Q: What does PBEsol give for the (100) surface of Ca2Pt2In [C2/c] (4.8 Å film)?
A: The γ$_{surf}$ is 1.0 J/m².

Task: estimate the HSE06 result for rutile vanadium dioxide(101) (9.5 Å film) (remark: doubtful: it includes the strain energy of another functional's geometry).
Answer: γ$_{surf}$ 0.9 J/m²

Task: estimate the SevenNet-l3i5 (machine-learned potential) result for the (100) surface of BaAgSn [P4/nmm] (12.2 Å film).
Answer: γ$_{surf}$ 0.5 J/m²

Task: estimate the r2SCAN result for Sc$_{5}$Si$_{2}$Te$_{2}$(110) [Cmce, No. 64] (12.9 Å film).
Answer: γ$_{surf}$ 1.3 J/m²

Task: estimate the SCAN+rVV10 result for FeGaPt$_{2}$(100) [I4/mmm, No. 139] (3.9 Å film) (remark: doubtful: it includes the strain energy of another functional's geometry).
Answer: γ$_{surf}$ 2.2 J/m²

Task: estimate the PET-OMat-S (machine-learned potential) result for the (0001) surface of Pt2Cu [P63/mmc] (6.6 Å film).
Answer: γ$_{surf}$ 1.0 J/m²

Task: estimate the r2SCAN result for AsGa$_{5}$N$_{2}$P$_{2}$(100) [Imm2, No. 44] (5.5 Å film).
Answer: γ$_{surf}$ 1.0 J/m²

Task: estimate the PET-OMat-S (machine-learned potential) result for the (11-20) surface of Hf2S [P-3m1] (8.5 Å film).
Answer: γ$_{surf}$ 1.7 J/m²